We ran r²SCAN on ordered LaMg0.5Zn1.5Pd2 (P-4m2) and found that its bare plasma frequency ω_pl is 4.35 eV, its root mean square (RMS) electron velocity on the Fermi surface is 5.77 ×10⁵ m/s, its interconnect figure of merit ρλ is 15.7 ×10⁻¹⁶ Ω m², its minimum plasma frequency is 4.27 eV, its ħω_p (max) is 4.39 eV and its electrical resistivity times electron mean free path (ρ·λ) for transport along the best axis is 15.0 ×10⁻¹⁶ Ω m². When Ta4CTe5 (C2/m) is calculated with r²SCAN, the Ta 5d partial density of states at the Fermi level per eV per Ta atom is 0.55, the C 2p partial density of states at the Fermi level per eV per C atom is 0.036, the Te 5s partial density of states at the Fermi level per eV per Te atom is 0.007 and the Te 5p partial density of states at the Fermi level per eV per Te atom is 0.16. When AlEu2H7 (C2/c) is calculated with r²SCAN shifted to the HSE06 gap, the calculated onset–gap separation (E_onset − E_gap) is 0.07 eV, the photon energy hν at the 10 per micron onset of direct absorption is 2.24 eV, the α at 589 nm (direct transitions only) is 2.9 per μm and the theoretical maximum power conversion efficiency of a 0.5 μm thick solar cell from direct absorption is 20.1 %. When Ca3Sb2 (Pnma) is calculated with r²SCAN+rVV10, the E(VB) − E(VB−1) is 0.00 eV. When Ir7W (Fm-3m) is calculated with r²SCAN, the D(E_F) with spin-orbit interaction is 0.62 per eV per atom and the cohesive energy with SOC is 6.68 eV atom⁻¹. When As2GaNi9 (P4/mmm) is calculated with r²SCAN, the ⟨q_Bader⟩(Ni) is -0.02 e, the ⟨q_Bader⟩(Ga) is 0.45 e and the ⟨q_Bader⟩(As) is -0.14 e. We ran HSE06 on InLiO4Sn (Imma) and found that its calculated smallest direct band-gap energy E_g,dir is 3.89 eV, its calculated band gap with SOC is 3.87 eV and its calculated minimum direct band gap with spin-orbit coupling is 3.89 eV. We ran r²SCAN on MgZn3Al (P21/m) and found that its Zn 3d partial density of states at the Fermi level per eV per Zn atom is 0.008 and its Al 3p partial density of states at the Fermi level per eV per Al atom is 0.30. We ran r²SCAN on Mg5TiZn6 (Cmmm) and found that its bulk modulus K is 66 GPa. We ran r²SCAN shifted to the HSE06 gap on AsCdOPr (P4/nmm) (remark: 4f levels left out) and found that its calculated onset–gap separation (E_onset − E_gap) is 0.05 eV, its photon energy hν at the 10 per micron onset of direct absorption is 2.51 eV, its α at 589 nm (direct transitions only) is 3.0 per μm and its theoretical maximum power conversion efficiency of a 0.5 μm thick solar cell from direct absorption is 26.2 %. When AuGaLi2 (F-43m) is calculated with r²SCAN, the bulk modulus K is 69 GPa. When Ag4ZrSe4 (I-42m) is calculated with r²SCAN+rVV10, the ab-plane hole mass is 1.1 m0 and the m*_h,∥c is 9.0 m0. When Ba8Ta7O24 (P3m1) is calculated with r²SCAN (remark: metallic, and in good metals electrons carry most of the heat), the B/G is 2.10, the longitudinal acoustic velocity is 5.12 km s⁻¹, the transverse acoustic velocity is 2.76 km s⁻¹, the mean sound speed is 3.09 km s⁻¹, the θ_D is 377 K and the amorphous limit of the lattice thermal conductivity is 1.0 W m⁻¹ K⁻¹. We ran r²SCAN on CaLa2Pt (R3m) and found that its bandwidth of hyperbolic dispersion is 0.00 eV and its absorptive part ε_2 of the interband dielectric function averaged from 800 to 2500 nm is 37. We ran r²SCAN on CuPd9Y2 (P4/mmm) and found that its formation energy is -0.58 eV atom⁻¹. We ran r²SCAN+rVV10 on EuLaLiSe3 (C2/m) and found that its formation energy is -2.08 eV atom⁻¹.